{"compound": "fluorinated monoclinic HfO2(001), with 7.6 bridging F per nm²", "system": "surface Hf atom (bonded to 4 O, 2 F and H, and to C of the adsorbate; 1.0 Å below the adsorbate-free surface's top heavy atom) beside intact adsorbed ZnEt2, coverage 0.95 per nm²", "method": "PBEsol ΔSCF on r2SCAN+rVV10 geometries", "remark": "its lab check passed, but had no case like this; one of several forms of this termination; the surface is metastable, as it has a lower form; less sure for a transition metal in a compound", "Hf 4f7/2 binding energy shift relative to the substrate peak [eV]": 0.16}